First-principles data

compound	symmetry	case	functional	remark	result
amorphous In-Zn oxide (In:Zn = 2:1)	-	In atom (bonded to 5 O; 3.96 Å from the defect) at an O vacancy holding two H (charge +2; as one H on metal and a hydroxyl; the missing O was bonded to 4 In; nearest metals In at 1.9 Å, In at 2.4 Å, In at 2.5 Å, In at 2.9 Å and Zn at 3.5 Å)	LAK on r2SCAN geometries	such values missed their lab check, which had only other elements; a learned potential made the glass	¹¹⁵In quadrupolar coupling constant C_Q 407 MHz
t-PbTiO3(001) (space group P4mm) between Co-terminated CoAl(001) electrodes in short circuit	-	16 cation layers, TiO2 below, PbO above, CsCl-type CoAl lattice-matched to the film, abrupt interfaces, monodomain, polarization oriented away from the top interface	PBEsol with a finer k-mesh on r2SCAN+rVV10 geometries	the same calculation in HSE06 missed its lab check; sensitive to spin; carriers spilled into the film in r2SCAN+rVV10, so barriers and fields reflect a pinned band edge, not the interface	EC − EF at the interface that the polarisation points away from 0.53 eV; electron SBH at the interface on the head side of the polarization vector -0.28 eV; hole Schottky barrier height with polarization pointing away from the interface 1.12 eV; hole Schottky barrier height with polarization pointing toward the interface 1.93 eV
amorphous In-Ga-Zn oxide (In:Ga:Zn = 3:2:1)	-	O atom (bonded to 1 In, 1 Ga and 1 Zn; 3.96 Å from the defect) at interstitial H (charge +1; as a hydroxyl; nearest metals Zn at 2.3 Å, Ga at 2.4 Å, In at 2.6 Å, Ga at 3.0 Å and In at 3.0 Å)	HSE06 on r2SCAN geometries	such values missed their lab check; a learned potential made the glass; the sign means little, as η is near 1	C_Q (e²qQ/h) of ¹⁷O -4.07 MHz
amorphous In-Ga-O with In:Ga = 1:2	-	O atom (bonded to 2 In and 1 Ga; 3.53 Å from the defect) at an O vacancy (charge +2; the missing O was bonded to 1 In and 2 Ga; nearest metals Ga at 2.4 Å, In at 2.5 Å, Ga at 2.5 Å, In at 3.1 Å and Ga at 3.6 Å)	LAK on r2SCAN geometries	such values missed their lab check; a learned potential made the glass; includes a lasting rearrangement of the glass	C_Q (e²qQ/h) of ¹⁷O 5.05 MHz
CoCl2(ad) → CoCl(ad) + Cl(ad) on Co/Si-terminated CoSi(100) precovered with 5.1 × 10¹⁴ I atoms/cm²	-	slab area 1.17 × 10⁻¹⁴ cm² per cell	harmonic transition-state theory on r2SCAN+rVV10//rev-vdW-DF2	the same calculation in rev-vdW-DF2 missed its lab check on clean surfaces' barriers; the energy of spin polarization is rev-vdW-DF2's; the layer rearranges into a higher form than its reference, and a lower one may exist; the search may have missed a lower arrangement of the layer; the slab's lower magnetic state isn't used	base-10 logarithm of the forward reaction rate constant in s⁻¹ at 200 °C 5.7; base-10 logarithm of the forward reaction rate constant in s⁻¹ at 300 °C 6.9; base-10 logarithm of the forward reaction rate constant in s⁻¹ at 400 °C 7.7; log10(k_rev/s⁻¹) at 300 °C, per site at unit coverages 8.0
amorphous indium gallium zinc oxide with an atomic ratio of In:Ga:Zn = 1:2:1	-	nearest metal to an H on metal at an O vacancy holding one H (charge -1; with two electrons trapped on metals)	r2SCAN ΔSCF	not checked against measurements; a learned potential made the glass; without the cell's charged background, about 0.2 eV higher per unit of positive charge; some sites may ionize in a larger cell; most sites are probably less stable than at charge +1	In 3d core-level shift (CLS) averaged over 4 In sites and referenced to the mean In binding energy in the defect-free film -0.01 eV; In 3d XPS binding-energy shift from the element's average in the defect-free film (lowest of 4 sites occupied by In) -0.13 eV; In 3d BE shift vs. the defect-free film's In mean (highest of 4 sites occupied by In) 0.10 eV
polar orthorhombic (Pca21) ZrO2 with Sc on 6.25% of the cation sites and Cl on 3.12% of the anion sites	-	stress-free, one quasi-random Zr30Sc2O62Cl2 cell	r²SCAN	not checked against measurements	mean high-frequency relative permittivity 5.06
Ge dangling bond backed by two Si and one Ge near the interface of SiO2 on relaxed Si0.75Ge0.25(001)	-	1.4 Å into the Si0.75Ge0.25 from interface 1, total charge 0, reaction: Ge• + HF → Ge-F + H	r²SCAN	one path at one site in one model; not checked against measurements	reaction energy for infinitely separated reactants and products 1.35 eV
[Ce(C8H4O4)(H2O)8]⁺(aq)	-	tricapped trigonal prismatic, doublet, ligand bound by 1 carboxyl O; ligand, in any protonation state: phthalate	B3LYP-D4/C-PCM with no outer waters	-	distance from the Ce center to the coordinated carboxyl oxygen 2.439 Å; shortest Ce–O(aqua) bond length 2.587 Å; largest Ce–Ow bond distance 2.688 Å
Re	No. 194	freestanding NW (wire axis ∥ [0001], D = 1 nm), 24 atoms per period	PBEsol on rescaled r2SCAN geometries	not checked against measurements	excess energy with respect to bulk at 0 K 1.293 eV per atom; excess energy normalized by the nominal surface area at 0 K 3.56 J m-2
amorphous indium gallium zinc oxide with an atomic ratio of In:Ga:Zn = 1:4:1	-	Ga atom (bonded to 5 O; 3.86 Å from the defect) at an O vacancy (charge +2; the missing O was bonded to 3 Ga; nearest metals Ga at 1.6 Å, Ga at 2.3 Å, Ga at 3.0 Å, Ga at 3.2 Å and Ga at 3.3 Å)	HSE06 on r2SCAN geometries	such values missed their lab check; a learned potential made the glass; includes a lasting rearrangement of the glass	⁷¹Ga quadrupolar coupling constant C_Q 23.0 MHz
*HCOOH → *COOH + *H on N(CH3)2*-precovered Mo(321), 3.6 N(CH3)2* nm⁻²	-	slab area 1.11 × 10⁻¹⁴ cm² per cell	harmonic transition-state theory on optB88-vdW//rev-vdW-DF2	the same calculation in rev-vdW-DF2 missed its lab check on clean surfaces' barriers; any barrier to entering the layer is left out	log10 of the reactive sticking coefficient at 300 °C, neglecting site blocking by the layer 0.0
gas-phase abstraction Cu(Me-amd) + Cl → Cu(CH3NC(CH2)NCH3) + HCl	-	Me-amd: N,N'-dimethylacetamidinate	PBE0-D3(BJ)//ωB97X-D3(BJ)	the same calculation in ωB97M-V missed its lab check on transition metals' reaction enthalpies	ΔHr(T = 298 K) -34.2 kJ/mol
bare GaN(10-10)	-	ordered monolayer of the thiol C11H22S (R-SH → RS* + H*, R = undec-10-enyl, H* on a surface anion), 4.06 molecules per nm², 2 per cell	rev-vdW-DF2	this kind of calculation missed its lab check; such changes were mostly too negative	work function shift relative to the uncoated surface, from the vacuum potential step in the absence of band bending -0.64 eV
amorphous indium gallium zinc oxide with an atomic ratio of In:Ga:Zn = 4:1:1	-	Ga atom (bonded to 4 O at 1.80 to 1.88 Å), undefected host, quenched structure no. 5	r2SCAN with semicore states	such values missed their lab check; a learned potential made the glass	⁷¹Ga quadrupolar coupling constant C_Q -19.1 MHz
chlorinated monoclinic HfO2(-111), with 9.2 Cl per nm²	-	ligand transfer Cl* + SiI(CH3)3 → I* + SiCl(CH3)3, which hands I to a top Hf atom (originally bonded to 4 O and 3 Cl), 1.31 nm² cell	HSE06-D3(BJ)//r2SCAN+rVV10	r2SCAN+rVV10 missed its lab check on barriers; a lower path may exist; includes a rearrangement after desorption; includes the strain of a crowded layer	overall activation energy with desorption included, taken as the largest climb from any state to a later one 2.10 eV
α-Al2O3	No. 167	Hf dopant on an Al site neighboring a Zr dopant on an Al site (Hf_Al–Zr_Al), charge -1, spin 1/2, about C1 symmetry, nucleus: Zr with 6 O at 2.08 to 2.23 Å, part of the defect and with the most spin	DD-PBE0 on HSE06 geometries	-	atomic spin population (Voronoi partitioning) 0.384 electrons
vapor-phase conversion of WH3(O)Cl and AlH3 into WH4(O) and AlH2Cl by exchange of ligands	-	-	ωB97M-V//ωB97X-D3(BJ)	not checked against measurements	ΔHr(T = 298 K) 28.6 kJ/mol; Gibbs free energy of the products relative to the reactants at 100 °C and 1 bar 22.3 kJ/mol; Gibbs free energy of the products relative to the reactants at 200 °C and 1 bar 20.6 kJ/mol; Gibbs free energy of the products relative to the reactants at 300 °C and 1 bar 18.9 kJ/mol; Gibbs free energy of the products relative to the reactants at 400 °C and 1 bar 17.2 kJ/mol
GaN (P63mc) with Hg on 1.39% of the Ga sites (6.1×10²⁰ cm⁻³)	-	periodic array of neutral dopants, at the undoped r2SCAN lattice, no spin-orbit coupling	r²SCAN	not checked against measurements; its carriers are neither clearly free nor bound	M_tot per dopant 0.98 μ_B; local magnetic moment of Hg 0.07 μ_B; magnetic moment μNN on the neighbors of Hg 0.40 μ_B
C-for-O substitution in amorphous HfO2 and amorphous SiO2 sandwiched between TiN(001) electrodes with 1.7 extra O per nm²	-	10.6 Å from the electrode's outer plane at interface 1 (with the amorphous HfO2) and 1.6 Å from the boundary between the oxides, in the amorphous HfO2, at a site bonded to 3 Hf, 8.6×10¹³ per cm²	r²SCAN	one site in one model; includes a wider rearrangement of the stack; a lone defect's would differ; not checked against measurements	defect formation energy at the Fermi energy of the electrode relative to graphite and O2 molecules 5.36 eV
the reaction CHCHCH* → CHCHC* + H* on Al/Cu-terminated θ-CuAl2(101)	-	-	harmonic transition-state theory on r2SCAN+rVV10//rev-vdW-DF2	the same calculation in rev-vdW-DF2 missed its lab check on barriers; the surface itself rearranges	base-10 logarithm of the forward reaction rate constant in s⁻¹ at 200 °C 2.4; base-10 logarithm of the forward reaction rate constant in s⁻¹ at 300 °C 4.3; base-10 logarithm of the forward reaction rate constant in s⁻¹ at 400 °C 5.7; log10(k_rev/s⁻¹) at 300 °C, per site at unit coverages 3.8
surface step cod* + O* → cyclo[CH2CH2CHCHCH2CHCHCH]* + OH* on Ir(100)	-	cod: 1,5-cyclooctadiene	harmonic transition-state theory on rev-vdW-DF2	this method missed its lab check on barriers	log₁₀(k1/s⁻¹), forward step, per site with θ = 1 for each adsorbed reactant, T = 200 °C 3.4; log₁₀(k1/s⁻¹), forward step, per site with θ = 1 for each adsorbed reactant, T = 300 °C 5.0; log₁₀(k1/s⁻¹), forward step, per site with θ = 1 for each adsorbed reactant, T = 400 °C 6.1; log10(k_rev/s⁻¹) at 300 °C, per site at unit coverages -0.8
CaMgSi2O6 in non-crystalline form	-	one triplet O2 molecule, guest in the most stable position of one cell, its centre 1.71 Å from the nearest atom of the empty glass, nearest guest–host pair O–Ca at 2.46 Å	rev-vdW-DF2 on r2SCAN+rVV10 geometries	not checked against measurements; a learned potential made the glass; bonds of the glass change; the search can miss sites where the gas takes an electron or reacts	incorporation energy relative to the isolated gas species (negative if bound) 0.46 eV
TiSi2O6 in non-crystalline form	-	one Ar atom, at one cell's bottleneck, in a ring of 2 Ti, 4 Si and 6 O atoms, centred 2.19 Å from the nearest atom of the undisturbed glass, closest contact Ar to O 2.67 Å	r2SCAN on r2SCAN+rVV10 geometries	not checked against measurements; a learned potential made the glass; bonds of the glass change	activation energy for permeation, from the gas phase to the top of the easiest path through the glass 1.40 eV; energy barrier for diffusion along the easiest path through the glass (highest point minus lowest-energy site) 1.46 eV
amorphous In-Zn-O with In:Zn = 1:1	-	Zn atom (bonded to 3 O; to 4 O without the defect; 1.99 Å from the defect) at an O vacancy (charge 0; the missing O was bonded to 1 In and 3 Zn; nearest metals In at 1.9 Å, Zn at 2.0 Å, Zn at 2.3 Å, Zn at 2.4 Å and In at 2.9 Å)	LAK on r2SCAN geometries	such values missed their lab check; a learned potential made the glass; it may ionize in a larger cell	⁶⁷Zn quadrupolar coupling constant C_Q 12.8 MHz
bulk solid LaCl3	P63/m	etch reaction LaCl3(s) + 2 CF3COOH(g) → LaCl(CF3COO)2(g) + 2 HCl(g)	ωB97M-V//r2SCAN+rVV10	only r2SCAN+rVV10 has a lab check's verdict	overall reaction energy, normalised to the number of atoms removed 3.30 eV
Al3Ta	No. 139	D022 lattice held at a constant hydrostatic tension of 2 GPa and sheared along [010] on (001), other stresses relaxed, stress and strain counted from the hydrostatically loaded state	GGA-PBEsol	not checked against measurements; in r2SCAN an instability sets in before the peak	theoretical shear strength at the first true-stress peak 16.7 GPa; engineering shear strain γm corresponding to the stress maximum 28 %
amorphous In-Ga-O with In:Ga = 1:5	-	O atom (bonded to 1 In and 2 Ga at 1.84 to 2.13 Å), undefected host, quenched structure no. 6	r2SCAN with semicore states	such values missed their lab check; a learned potential made the glass	C_Q (e²qQ/h) of ¹⁷O 5.47 MHz
CeO2	Fm-3m	(311) surface, fluorite-type structure, 16.4 Å slab, relaxed in the 1×1 cell, cut between atomic planes 0.82 Å apart, with O outermost on both sides	r²SCAN	the clean faces are a reconstruction, which may need heat to form; on a k-mesh that may miss the band edges	calculated slab band gap including surface states 1.72 eV
amorphous InGaZnO4 with a surface OH concentration of 6.9 per nm²	-	reaction O-SiHCl2* + H2O → O-SiHCl(OH)* + HCl (co-reactant's ligand exchange; following O-H* + SiHCl3 → O-SiHCl2* + HCl; the grafted Si is bonded to one O of the surface), slab model with a 1.16 nm² lateral cell	transition-state theory on r2SCAN+rVV10	this method missed its lab check on barriers; a higher saddle may lie on the way; a lower path may exist; one patch of a glass that a learned potential made	log10 of the surface reaction rate constant in s⁻¹, starting from the adsorbed state, at 300 °C 2.6; log10 of the surface reaction rate constant in s⁻¹, starting from the adsorbed state, at 400 °C 3.9
RhCl(CO)2(ad) → Rh(CO)2(ad) + Cl(ad) on Al/Rh-terminated RhAl(110) precovered with 11.9 × 10¹⁴ H atoms/cm²	-	slab area 1.01 × 10⁻¹⁴ cm² per cell	rev-vdW-DF2	this method missed its lab check on clean surfaces' barriers; the barrier may be too high, as the path starts above the reactants' lowest state; the saddle has no imaginary mode on a rigid slab; the clean surface's value is doubtful	difference in gas-referenced transition-state energy between the covered and clean surfaces (covered − clean) 0.83 eV
amorphous indium gallium zinc oxide with an atomic ratio of In:Ga:Zn = 2:1:1	-	O atom (bonded to 1 In and 2 Ga; to 1 In, 1 Ga and 1 Zn without the defect; 2.08 Å from the defect) at an O vacancy (charge +2; the missing O was bonded to 1 In, 2 Ga and 1 Zn; nearest metals Ga at 2.1 Å, Ga at 2.3 Å, In at 2.7 Å, Ga at 3.0 Å and Zn at 3.0 Å)	r²SCAN	such values missed their lab check; a learned potential made the glass; includes a lasting rearrangement of the glass	C_Q (e²qQ/h) of ¹⁷O 6.33 MHz; EFG asymmetry parameter η 0.85